Simulation summary

TaIr2AlSb2(101) slab in I-42d by r2SCAN+rVV10 => work function 4.65 eV
ReZn5Al(011) slab in Immm by r²SCAN => work function 3.97 eV
CaLaGe3(101) slab in Fmmm by r²SCAN => work function 3.38 eV
BaCuSi(11-24) slab in P63/mmc by r²SCAN => work function 2.85 eV
TaB(110) slab in Pnma by r²SCAN => work function 3.86 eV [experimental value: TaB (Cmcm): work function 2.9 eV]
Ni3Ga3Ge4(111) slab in Im-3m, no spin by r²SCAN => work function 4.46 eV
Mg2Zn in P-3, (2-1-11) surface by r²SCAN => work function 3.91 eV
IrSiAs(100) slab in Pmn21 by r²SCAN => work function 4.82 eV
Ta2Re(001) slab in I4/mmm by r²SCAN => work function 4.23 eV
Cr3Si-type Mo3Pt(100) slab by r²SCAN => work function 4.46 eV
AcGe3(301) slab in I4/mmm by r²SCAN => work function 3.56 eV
Hf6Sn3C4 in P-6m2, (0001) surface by r²SCAN => work function 5.15 eV
niccolite (NiAs), (10-12) surface plane, no spin by GGA-PBEsol => work function 5.01 eV
Ti2NbC2 in C2/c, (11-1) surface by r²SCAN => work function 3.44 eV
BaCuGe(130) slab in C2/m by r²SCAN => work function 2.86 eV
La3YIr2(0001) slab in R-3m by r²SCAN => work function 2.62 eV
La3Pd4Zn7 in C2/m, (001) surface by r²SCAN => work function 3.72 eV
HfNb3Se2(001) slab in C2/m by r2SCAN+rVV10 => work function 3.76 eV
ScTiCo2Si2(22-1) slab in P21/c by r²SCAN => work function 4.09 eV
LaRu2Ge2(001) slab in I4/mmm by r²SCAN => work function 2.25 eV
β-MoB in Cmcm, (150) surface by r²SCAN => work function 4.64 eV
Ca4Cu2Te3(11-28) slab in P-3m1 by GGA-PBEsol => work function 3.39 eV
CoPt2Zn in P4/mmm, (221) surface by r²SCAN => work function 4.69 eV
NbCoSi(112) slab in Pnma, no spin by r²SCAN => work function 4.55 eV
NiRh3(111) slab in Pm-3m by r²SCAN => work function 5.01 eV
AlTiN2(110) slab in P4/mmm by r²SCAN => work function 2.43 eV
Li2PtSi3(10-10) slab in P63/mmc by r²SCAN => work function 3.98 eV
Hf2TaSi2(201) slab in P4/mbm by r²SCAN => work function 4.34 eV
Mn2HfAl(110) slab in Fm-3m by r²SCAN => work function 4.11 eV
TaPt2 in Immm, (001) surface by r²SCAN => work function 5.24 eV
L12 Cu3Al(110) slab by r²SCAN => work function 4.57 eV
RhZnP(100) slab in Pnma by r²SCAN => work function 4.77 eV